Computed values

compound & theory & remark & result \\
\hline
S52.2Ge21.5Ga14Se12.3 glass & a learned potential & - & density 3.202 g/cm³; number density 37.22 atoms/nm³; mean coordination 2.80 \\
Hf0.68La0.32O1.18N0.44 glass & r2SCAN+rVV10 & a learned potential made the glass & density 8.355 g/cm³; Young's modulus 117 GPa; mean coordination of the cations 6.08; mean bond length 2.250 Å; formation energy -3.15 eV/atom \\
amorphous Ta36Ba25Si24Zr15 oxide & r2SCAN+rVV10 & a learned potential made the glass & density 5.715 g/cm³; Young's modulus 71.2 GPa; mean coordination of the cations 5.93; mean bond length 2.231 Å; formation energy -3.22 eV/atom \\
Fe64B18P18 glass & r²SCAN & a learned potential made the glass & density 6.754 g/cm³; mean coordination 11.4; mean bond length 2.439 Å; formation energy -0.0954 eV/atom \\
amorphous Hf48Zr29Si16Al7 oxide & r2SCAN+rVV10 & a learned potential made the glass & density 6.717 g/cm³; Young's modulus 126 GPa; mean coordination of the cations 5.90; mean bond length 2.053 Å; formation energy -3.53 eV/atom \\
Al2O3/Ta2O5-doped ZrO2 glass (4.9 mol% Al2O3 and 3.8 mol% Ta2O5) & r2SCAN+rVV10 & a learned potential made the glass & density 5.569 g/cm³; Young's modulus 144 GPa; mean coordination of the cations 6.42; mean bond length 2.107 Å; formation energy -3.58 eV/atom \\
SiO2-P2O5-ZrO2 glass (molar ratio 64.7:17.6:17.6) & r2SCAN+rVV10 & a learned potential made the glass & density 2.667 g/cm³; Young's modulus 70.6 GPa; mean coordination of the cations 4.27; mean bond length 1.687 Å; formation energy -2.85 eV/atom \\
SiO2-HfO2-ZrO2 glass (35 mol% HfO2 and 25 mol% ZrO2, balance SiO2) & r2SCAN+rVV10 & a learned potential made the glass & density 5.412 g/cm³; Young's modulus 92.6 GPa; mean coordination of the cations 5.23; mean bond length 1.961 Å; formation energy -3.35 eV/atom \\
Se29S26Ge23Sb22 glass & r2SCAN+rVV10 & a learned potential made the glass & density 4.405 g/cm³; Young's modulus 23.0 GPa; mean coordination 2.70; mean bond length 2.474 Å; formation energy -0.172 eV/atom \\
amorphous Al49La29Hf13Si9 oxynitride with 25% N & r2SCAN+rVV10 & a learned potential made the glass & density 5.182 g/cm³; Young's modulus 124 GPa; mean coordination of the cations 5.17; mean bond length 2.133 Å; formation energy -2.91 eV/atom \\
amorphous Hf72Zr21Si7 oxide & r2SCAN+rVV10 & a learned potential made the glass & density 8.084 g/cm³; Young's modulus 140 GPa; mean coordination of the cations 6.25; mean bond length 2.088 Å; formation energy -3.65 eV/atom \\
Co39Fe36Ta17B8 glass & r²SCAN & a learned potential made the glass & density 10.33 g/cm³; mean coordination 12.3; mean bond length 2.572 Å; formation energy 0.0468 eV/atom \\
ZnO-SiO2-SnO2 glass (molar ratio 60:22:18) & r2SCAN+rVV10 & a learned potential made the glass & density 5.020 g/cm³; Young's modulus 93.6 GPa; mean coordination of the cations 4.49; mean bond length 1.936 Å; formation energy -1.99 eV/atom \\
Al0.74Mg0.18Ba0.08O1.12N0.17 glass & r2SCAN+rVV10 & a learned potential made the glass & density 3.337 g/cm³; Young's modulus 130 GPa; mean coordination of the cations 4.54; mean bond length 1.982 Å; formation energy -2.91 eV/atom \\
amorphous Hf52Zr31La17 oxide & r2SCAN+rVV10 & a learned potential made the glass & density 7.634 g/cm³; Young's modulus 126 GPa; mean coordination of the cations 6.58; mean bond length 2.194 Å; formation energy -3.73 eV/atom \\
In2O3-SnO2-MgO-Ga2O3 glass (molar ratio 25.2:39.5:24.5:10.9) & r2SCAN+rVV10 & a learned potential made the glass & density 6.016 g/cm³; Young's modulus 118 GPa; mean coordination of the cations 5.45; mean bond length 2.074 Å; formation energy -1.97 eV/atom \\
SiO2-Al2O3-B2O3 glass (molar ratio 73.4:20.9:5.7) & r2SCAN+rVV10 & a learned potential made the glass & density 2.450 g/cm³; Young's modulus 80.5 GPa; mean coordination of the cations 4.01; mean bond length 1.664 Å; formation energy -2.96 eV/atom \\
SiO2-La2O3 glass (molar ratio 84.4:15.6) & r2SCAN+rVV10 & a learned potential made the glass & density 3.571 g/cm³; Young's modulus 68.5 GPa; mean coordination of the cations 4.75; mean bond length 1.967 Å; formation energy -3.20 eV/atom \\
Nb2O5-HfO2-TeO2 glass (molar ratio 16.3:25.6:58.1) & r2SCAN+rVV10 & a learned potential made the glass & density 5.823 g/cm³; Young's modulus 69.4 GPa; mean coordination of the cations 4.95; mean bond length 1.998 Å; formation energy -2.20 eV/atom \\
amorphous Ga27As7Se66 & r2SCAN+rVV10 & a learned potential made the glass & density 4.537 g/cm³; Young's modulus 24.3 GPa; mean coordination 2.87; mean bond length 2.427 Å; formation energy -0.381 eV/atom \\
amorphous Al63Zr25Si12 oxide & r2SCAN+rVV10 & a learned potential made the glass & density 3.708 g/cm³; Young's modulus 133 GPa; mean coordination of the cations 4.94; mean bond length 1.897 Å; formation energy -3.29 eV/atom \\
Se57Te20Si17As6 glass & r2SCAN+rVV10 & a learned potential made the glass & density 4.193 g/cm³; Young's modulus 15.7 GPa; mean coordination 2.44; mean bond length 2.411 Å; formation energy -0.179 eV/atom \\
Co89Zr11 glass & r²SCAN & a learned potential made the glass & density 8.572 g/cm³; mean coordination 12.6; mean bond length 2.589 Å; formation energy 0.00961 eV/atom \\
amorphous Ni84Mo16 & r²SCAN & a learned potential made the glass & density 9.375 g/cm³; mean coordination 12.2; mean bond length 2.515 Å; formation energy 0.133 eV/atom \\
amorphous Si72B28 oxide & r2SCAN+rVV10 & a learned potential made the glass & density 2.117 g/cm³; Young's modulus 51.8 GPa; mean coordination of the cations 3.71; mean bond length 1.562 Å; formation energy -2.86 eV/atom \\
Se38Sb37S25 glass & r2SCAN+rVV10 & a learned potential made the glass & density 4.711 g/cm³; Young's modulus 19.2 GPa; mean bond length 2.571 Å; formation energy -0.171 eV/atom \\
amorphous Si38Mg34Al28 oxide & r2SCAN+rVV10 & a learned potential made the glass & density 2.783 g/cm³; Young's modulus 101 GPa; mean coordination of the cations 4.41; mean bond length 1.826 Å; formation energy -3.05 eV/atom \\
Fe55Co23Hf11P11 glass & r²SCAN & a learned potential made the glass & density 8.829 g/cm³; mean coordination 12.4; mean bond length 2.620 Å; formation energy -0.139 eV/atom \\
Ge28Te27Ga23Se22 glass & r2SCAN+rVV10 & a learned potential made the glass & density 5.158 g/cm³; Young's modulus 34.5 GPa; mean coordination 3.23; mean bond length 2.577 Å; formation energy -0.205 eV/atom \\
Si0.81Al0.1Ca0.09O1.07N0.53 glass & r2SCAN+rVV10 & a learned potential made the glass & density 2.722 g/cm³; Young's modulus 129 GPa; mean coordination of the cations 4.21; mean bond length 1.794 Å; formation energy -2.33 eV/atom \\
Ni60Co21Ta19 glass & r²SCAN & a learned potential made the glass & density 11.35 g/cm³; mean coordination 12.3; mean bond length 2.565 Å; formation energy -0.0520 eV/atom \\
ZnO-SiO2-SnO2-Ga2O3 glass (molar ratio 37.6:31.2:23.7:7.5) & r2SCAN+rVV10 & a learned potential made the glass & density 4.736 g/cm³; Young's modulus 91.9 GPa; mean coordination of the cations 4.59; mean bond length 1.905 Å; formation energy -2.13 eV/atom \\